Simulation summary

crystal & symmetry & system & method & remark & result \\
\hline
CO (carbon monoxide) & Pnma, No. 62 & at a pressure of 1 GPa & BEEF-vdW & doubtful & hole effective mass (harmonic mean over directions) 5.355 m₀ \\
YGe2 & I4/mmm & - & PET-OMAD-S (machine-learned potential) & - & ΔH$_f$ -0.47 eV per atom \\
PbHfSiO$_5$ & C2/c, No. 15 & lattice fixed to that of CaHfSiO$_5$ & HSE06 & - & computed minimum direct energy gap 4.724 eV; hole effective mass (harmonic mean over directions) 1.000 m₀ \\
Lu$_2$C$_2$N$_4$O & C2/c, No. 15 & - & MACE-MPA-0 (machine-learned potential) & - & incompressibility 141 GPa \\
SrIr$_2$B$_2$ & Fddd, No. 70 & +1.5% isotropic strain within the (001) plane & OFR2 & - & computed band gap 0.00 eV \\
Al$_7$PAs$_2$Sb$_4$ & R3m, No. 160 & - & evGW@r2SCAN & - & computed minimum direct energy gap 1.446 eV \\
Tl$_2$GeBr$_3$Cl$_2$I & Cm, No. 8 & lattice fixed to that of Cs$_2$GeBr$_3$Cl$_2$I & PBEsol & - & m$_e$* 0.60 m₀ \\
LaZrO$_2$ & R$\bar{3}$m, No. 166 & - & PBEsol & - & density of states N(E) averaged over approximately E$_F$ ± 0.2 eV 0.447 states/eV per atom; average v$_F$ 6.143 10⁵ m/s \\
FeRhPt & I4mm, No. 107 & +1.2% shear, axes [001] and [100] & PBEsol & not the ground state & computed band gap 0.00 eV \\
MoH3F3 & R3m & at 8 GPa & rMS-RPBEl & - & hole effective mass (harmonic mean over directions) 1.513 m₀ \\
Zn$_2$SiSe$_4$ & I$\bar{4}$2d, No. 122 & - & r²SCAN & - & ΔH$_f$ -0.58 eV per atom \\
MgCd2Hg2Se5 & I-4m2 & - & PET-MAD-S 1.6 (machine-learned potential) & - & volume 28.7 Å3/atom \\
Si4NbC3N2 & R-3m & - & SevenNet-0 (machine-learned potential) & - & volume 9.1 Å3/atom \\
La6Bi3PSe2 & C2/m & - & PBEsol & without LO-TO splitting & highest phonon wavenumber at q = 0 (without LO–TO splitting) 226 cm-1 \\
YSc5AlN7 & R3m & - & SevenNet-l3i5 (machine-learned potential) & - & ΔH$_f$ -1.75 eV per atom \\
BaSrHgSi & F$\bar{4}$3m, No. 216 & - & BEEF-vdW & - & minimum optical phonon frequency ω$_{min}$ at the Γ point (imaginary modes negative) 64.78 cm-1 \\
ZrPt$_5$Ag$_2$ & I4/mmm, No. 139 & - & SevenNet-l3i5 (machine-learned potential) & without LO-TO splitting & highest phonon wavenumber at q = 0 (without LO–TO splitting) 198 cm-1 \\
YBiO$_4$ & I4$_1$/amd, No. 141 & - & HSE06 & - & m$_e$* 0.32 m₀ \\
MnGaGe & P4/nmm & +2.4% biaxial strain in the (001) plane & rSCAN & doubtful & volume 15.8 Å3/atom \\
HfPd$_6$Sn & P4/mmm, No. 123 & - & PBEsol+SOC & - & computed band gap 0.00 eV \\
LiNbOsSn & F$\bar{4}$3m, No. 216 & - & PBEsol & - & unit-cell edge length a 6.292 Å; crystallographic density D$_x$ 10.90 g/cm3; average nearest-neighbour interatomic distance 2.725 Å \\
BiGaCl$_6$ & R$\bar{3}$, No. 148 & lattice fixed to that of BiAlCl$_6$ & r²SCAN & - & incompressibility 34 GPa \\
V$_2$PdAu & P4/mmm, No. 123 & lattice fixed to that of V$_2$PdCu & HSE06 & - & incompressibility 325 GPa \\
AgC$_2$N$_3$ (silver dicyanamide) & Cmcm, No. 63 & uniaxial strain ε = +2% along [001] & r²SCAN & - & m$_e$* 0.43 m₀ \\